DFT results

With r2SCAN+rVV10, we obtain for H₂O adsorbed on a bare amorphous Al₂O₃ slab (coverage 0.90 per nm², intact) (remark: one small patch, and a learned potential made the glass; at best metastable, as a reacted form is lower in r2SCAN+rVV10) a closest bonding distance of adsorbate O to surface Al of 1.99 Å, a shortest O-H···O hydrogen bond length, from the adsorbate's H to the acceptor of 2.08 Å and a largest adsorption-induced change in O-H bond length of 0.021 Å. Calculations on AlMe2(OiPr) adsorbed on bare NiAl(110) (coverage 1.08 per nm², intact) with rev-vdW-DF2 yield a closest bonding distance of adsorbate O to surface Al of 1.86 Å. Calculations on OSiO adsorbed on Al/Sc-terminated Al3Sc(111) with rev-vdW-DF2 yield a shortest interfacial O–Al bond, adsorbate O to surface Al of 2.00 Å, a shortest interfacial O–Sc bond, adsorbate O to surface Sc of 2.17 Å, a shortest interfacial Si–Al bond, adsorbate Si to surface Al of 2.74 Å and a d_O–Si of the adsorbed species of 1.81 Å. With r2SCAN+rVV10, we obtain for H₂O adsorbate on the clean (111) surface of aluminum (coverage 0.91 per nm², intact) a closest bonding distance of adsorbate O to surface Al of 2.09 Å and a largest adsorption-induced change in O-H bond length of 0.011 Å.